formula	case	method	remark	segregation energy relative to an interstitial site in bulk TiSi2 (negative = favourable) [eV]
interstitial F at the metastable form of the coincidence interface of C54 TiSi2(001) with N-terminated TiN(111)	most stable interstitial site, one solute atom per 1.38 nm², matched at 7:19 surface cells, rotated by 4.2°, TiN strained by -3.1% and -3.6%, with a the shortest axis and c the longest	r²SCAN	not checked against measurements; an idealized interface, with no sites tried inside the TiN; the clean interface may be only metastable	-3.04